Computed values

r2SCAN+U predicts that olivine-type CoO4P has a mass that the first step gives off as O2 of 5.2 %. r²SCAN gives BaCaIrO6Ra (F-43m, no. 216) a mass that the first step gives off as O2 of 1.9 %. r2SCAN+rVV10 gives Bi2CaO4 (C2/m, no. 12) a mass that the first step gives off as O2 of 2.3 %. r2SCAN+U gives AlFe2O4 spinel a mass that the first step gives off as O2 of 15.8 %.